Simulation summary

According to r2SCAN, CaMgAu (space group P4/nmm) has a real permittivity ε′ at 633 nm of -12 and an imaginary part of the dielectric function at 633 nm of 14.

At the r2SCAN level, Fe2PdAu (space group P4/mmm) shows an electric field gradient (EFG) Vzz at iron nuclei of 5.50 ×10²¹ V/m², a Fe quadrupolar asymmetry parameter ηQ of 0.28, an electric field gradient (EFG) Vzz at palladium nuclei of 0.76 ×10²¹ V/m², a Pd quadrupolar asymmetry parameter ηQ of 0.00, a magnitude of CQ(Pd) of 12.1 MHz and a highest nuclear quadrupole resonance frequency of palladium of 3.62 MHz.

According to r2SCAN+U+rVV10, cesium hexabromotungstate(V) (space group C2/c) has a ΔHf of -0.94 eV atom⁻¹.

At the r2SCAN level, Li2CeFeH8 (lithium cerium iron hydride) (space group P2/m) shows an interband part of Im ε(ω) at a photon energy of 0.5 eV of 2.5, an interband part of Im ε(ω) at a photon energy of 0.75 eV of 0.65, an interband part of Im ε(ω) at a photon energy of 1 eV of 0.50, an interband part of Im ε(ω) at a photon energy of 1.25 eV of 0.63, an interband part of Im ε(ω) at a photon energy of 1.5 eV of 0.53 and an interband part of Im ε(ω) at a photon energy of 2 eV of 2.0.

According to r2SCAN, Ca8Ru3N8 (calcium ruthenium nitride) (space group C2/m) has an average Ca Bader charge of 1.45 e, an average Ru Bader charge of 0.28 e and an average N Bader charge of -1.55 e.

According to r2SCAN, SnSc4SiN (space group Cmcm) has a total spin magnetization with SOC of 0.75 μB per formula unit.

At the r2SCAN level, AuTiS2 (gold titanium sulfide) (space group R-3m) shows a mean Au Bader volume of 24.1 Å³, a mean Ti Bader volume of 9.1 Å³ and a mean S Bader volume of 21.1 Å³.

According to r2SCAN+rVV10, CaInPuBr6 (calcium indium plutonium bromide) (space group P-31c) has a magnetization M of 0.56 Bohr magnetons per atom.

According to r2SCAN, intermetallic Sc2Pd2Ga3 (space group C2/m) has an elastic stiffness constant C11 of 155 GPa, an elastic stiffness constant C12 of 85.9 GPa, an elastic stiffness constant C13 of 90.9 GPa, an elastic stiffness constant C22 of 200 GPa, an elastic stiffness constant C23 of 92.7 GPa and an elastic stiffness constant C33 of 170 GPa.

At the r2SCAN+U level, Tl2MnVF6 (thallium manganese vanadium fluoride) (space group Fm-3m) shows an absolute local spin moment on Mn including SOC of 4.27 μ_B, an absolute local spin moment on V including SOC of 2.26 μ_B and a total spin magnetization with SOC of 2.00 μB per formula unit.

At the r2SCAN level, Bi2PdAuO6 (bismuth palladium gold oxide) (space group P21/c) shows a theoretical volume deformation potential of the minimum direct band gap of 1.73 eV, a log-log slope of magnetic moment versus volume of 1.35 and a K of 81.1 GPa.

At the r2SCAN shifted to the HSE06 gap level, Na2SrC2O6 (space group R-3) shows a refractive index perpendicular to the c axis at 589 nm of 1.61 and a refractive index at 589 nm for light polarized along c of 1.47.

At the r2SCAN level, MgZrTa (space group Cmme) shows a N(EF) including spin-orbit coupling of 0.94 per eV per atom and a cohesive energy including spin-orbit coupling of 4.88 eV atom⁻¹.

According to r2SCAN, V2WMo (space group P4/mmm) has a real permittivity ε′ at 633 nm of -0.29 and an imaginary part of the dielectric function at 633 nm of 27.

At the r2SCAN level, intermetallic Pd2CuZn (space group P4/mmm) (remark: metallic, and in good metals electrons carry most of the heat) shows a B/G of 2.75, a longitudinal speed of sound of 4.88 km s⁻¹, a transverse sound velocity of 2.41 km s⁻¹, an average sound speed v_avg of 2.71 km s⁻¹, a characteristic Debye temperature Θ of 339 K and a minimal lattice thermal conductivity (k_min) of 0.95 W m⁻¹ K⁻¹.

At the r2SCAN+rVV10 level, Cr3MoSe8 (chromium molybdenum selenide) (space group Pm) shows a magnetization M of 0.00 Bohr magnetons per atom.

According to r2SCAN shifted to the HSE06 gap, Tl2Ag2CdF6 (thallium silver cadmium fluoride) (space group C2/m) has a refractive index at 589 nm for light polarized along b of 1.86, a n at 589 nm along the indicatrix axis 43° from the crystallographic c axis of 1.89 and a refractive index at 589 nm for light polarized at 10° to a of 2.01.

At the r2SCAN level, Ca3Pd7Si4 (calcium palladium silicide) (space group C2/m) shows a g(EF) of 0.43 per eV per atom.

At the HSE06 level, Ca4HgSn2 (space group R-3m) shows a theoretical band gap of 0.00 eV.

At the r2SCAN level, Sc2AlB6 (space group P6/mmm) shows a volume-normalised absorption cross-section of a small spherical particle in water over 400–700 nm of 15 μm²/μm³ and a volume-normalised absorption cross-section of a small spherical particle in water over 700–1350 nm of 11 μm²/μm³.

At the r2SCAN level, rubidium cobalticyanide (space group P21/c) shows an elastic stiffness constant C11 of 21.9 GPa, an elastic stiffness constant C12 of 15.2 GPa, an elastic stiffness constant C13 of 13.3 GPa, an elastic stiffness constant C22 of 27.6 GPa, an elastic stiffness constant C23 of 12.6 GPa and an elastic stiffness constant C33 of 35.7 GPa.

At the r2SCAN level, intermetallic TiTa (space group P4/mmm) shows a resistivity–mean free path product along the worst axis of 13.1 ×10⁻¹⁶ Ω m².

At the r2SCAN+U+rVV10 shifted to the HSE06 gap level, Cs2NiAuBr6 (space group I4/mmm) shows a long-wavelength refractive index of 2.44, an ε∞ of 5.95, a refractive index n (λ = 589 nm) of 3.41, a birefringence in the long-wavelength limit of 0.489, a birefringence at 589 nm of 1.194 and a direct-transition absorption onset at α = 1 × 10⁴ cm⁻¹ of 1.65 eV.

At the r2SCAN+rVV10 shifted to the HSE06 gap level, CdSn2O2IBr (space group Cm) shows a long-wavelength refractive index of 2.35, an ε∞ of 5.54, a refractive index n (λ = 589 nm) of 2.52, a birefringence in the long-wavelength limit of 0.227, a birefringence at 589 nm of 0.347 and a direct-transition absorption onset at α = 1 × 10⁴ cm⁻¹ of 2.58 eV.